Computed values

## Hf0.5Zr0.5O2 (polar orthorhombic Pca2₁) doped with Gd on 12.5% of the cation sublattice and charge-balanced by vacancies on 3.12% of O sites, (111) film at +2% biaxial strain, one quasi-random Hf14Zr14Gd4O62 cell
r²SCAN+rVV10 results
remark: not checked against measurements; the polar phase is strongly distorted
lattice constant a: 5.291 Å
lattice constant b: 5.134 Å
lattice constant c: 5.162 Å

## hydroxylated wz-ZnO(0001) with a bridging OH density of 5.6 nm⁻², after 1.8 nm⁻² of the OH were replaced by Cl, removal of one surface atom as ZnCl2(g), 1.08 nm² cell
HSE06//r²SCAN+rVV10 results
remark: not checked against measurements; a rebuilt layer, which a real surface needn't reach; an upper bound; the polar slab has an unscreened field
removal energy (at the easiest site found, with any ligands taken from the surface): 4.05 eV

## reaction NbO(OH)3(g) + e⁻ → NbO(OH)2⁺(g) + OH⁻(g) + e⁻
r²SCAN-D4//ωB97X-D3(BJ) results
remark: not checked against measurements
thermochemical threshold energy at 0 K: 11.02 eV

## bulk GaAs (F-43m) in which 1.56% of the gallium sites are occupied by cadmium (impurity density 3.4×10²⁰ cm⁻³), periodic array of neutral dopants, at the undoped r2SCAN lattice
DFT-r2SCAN results
remark: the same calculation in HSE06 missed its lab check
change from spin-orbit coupling in the optical effective mass (undoped host with as many holes in rigid bands): 23 %

## Σ17 (223)[1-10] symmetric tilt grain boundary in fluorite CoSi2
RPBE results
remark: not checked against measurements; may include another fault beside the boundary; a lower structure may exist; the work of separation may be too high; may not be converged; may depend on the cell's size; the boundary is a wide layer
work of separation: 2.06 J/m²

## gas-phase reaction Hf(MeCp)2(CH3)2 + Si(NH2)4 → Hf(NHSi(NH2)3)(MeCp)(CH3)2 + MeCpH, second reactant: a molecular model of an amino group; surface modeled: silicon nitride; MeCpH: 1-methylcyclopentadiene
transition-state theory with Eckart tunneling on PBE0-D3(BJ)//ωB97X-D3(BJ) results
remark: not checked against measurements; another of the model's groups binds in the highest saddle, which may lie too low
log10 of the rate constant in cm³ molecule⁻¹ s⁻¹ (100 °C, high-pressure limit): -26.7
log10 of the rate constant in cm³ molecule⁻¹ s⁻¹ (200 °C, high-pressure limit): -24.6
log10 of the rate constant in cm³ molecule⁻¹ s⁻¹ (300 °C, high-pressure limit): -23.2
log10 of the rate constant in cm³ molecule⁻¹ s⁻¹ (400 °C, high-pressure limit): -22.1

## interstitial O in amorphous In-Ga-Zn oxide (In:Ga:Zn = 1:1:2), at a site where it rests at charge 0 as a peroxide ion, with O bonded to Zn at 2.01 Å, In at 2.17 Å, and O bonded to Zn at 1.97 Å, In at 2.29 Å
DFT-HSE06 results
remark: a learned potential made the glass; not checked against measurements, and a related check on crystals missed; a single hole may be bound too weakly; one site in one model; includes a lasting rearrangement of the glass
transition level below conduction band (0/-1): 0.60 eV
transition level below conduction band (-1/-2): 1.24 eV
transition level above valence band (0/-1): 1.91 eV
transition level above valence band (-1/-2): 1.27 eV

## H_i in amorphous InGaZnO4 with a low mass density of 5.53 g/cm³, mean over sites
DFT-r2SCAN results
remark: a learned potential made the glass; probably too shallow; leaves out levels buried in the valence band, so may be too shallow
filled Kohn-Sham level of H relative to the conduction band minimum (charge -1): -1.11 eV